Simulation summary

At the r2SCAN level, YHfPt4Si2 (P-6m2) shows a formation enthalpy of -1.11 eV per atom.